[r2SCAN+rVV10] CrTiSi3C5 (space group P3m1, no. 156), +1% (0001) biaxial strain, out-of-plane dimension fixed: magnetic moment = 0.20 Bohr magnetons per atom
[HISS] Fe2CoPtNi2 (space group P4mm), -2.4% biaxial strain in the (110) plane, other dimensions held (remark: doubtful: it relaxed to a cell whose proportions differ from the given one's by over 8%): magnetic moment = 1.77 Bohr magnetons per atom
[r2SCAN+rVV10] BaRhAsO6 (space group P312): magnetic moment = 0.22 Bohr magnetons per atom
[GGA-PBEsol] SrGdAu2Ga2 (space group P-3m1, no. 164): magnetic moment = 1.20 Bohr magnetons per atom
[HSE06 hybrid DFT] copper molybdate-III, -4.5% isotropic strain within the (010) plane (remark: not the ground state): magnetic moment = 0.17 Bohr magnetons per atom
[LDA (VWN)] Co2PdPt5 (space group I4/mmm, no. 139), +2.4% [001] uniaxial strain, lateral dimensions fixed: magnetic moment = 0.71 Bohr magnetons per atom
[DFT-LDA] Na2MnSnS4 (space group I-4, no. 82), +3% isotropic strain within the (001) plane: magnetic moment = 0.00 Bohr magnetons per atom
[r2SCAN+rVV10] Hf2TiMnAl3 (space group P6mm, no. 183), uniaxially strained by -1% along [11-20] (remark: doubtful): magnetic moment = 0.31 Bohr magnetons per atom
[DFT-LDA] Ba2RuTlO6 (space group Fm-3m, no. 225), lattice parameters set to Ba2RuAlO6 values: magnetic moment = 0.27 Bohr magnetons per atom
[DFT-LDA] MnCoZn4 (space group P4/mmm, no. 123), uniaxially strained by -1% along [100]: magnetic moment = 0.41 Bohr magnetons per atom
[r2SCAN+rVV10] Na3MnH6 (space group R-3, no. 148), -1.2% isotropic strain within the (11-20) plane: magnetic moment = 0.20 Bohr magnetons per atom
[mBEEF] Fe8In (space group I4/mmm, no. 139): magnetic moment = 2.34 Bohr magnetons per atom